Within vdW-DF-cx, a neutral Sn interstitial in CdZn3Sn2O8 (Imm2) (28-atom cell, from the pure elements) (remark: doubtful: it includes the strain energy of another functional's geometry) is found to have a formation energy of 3.67 eV.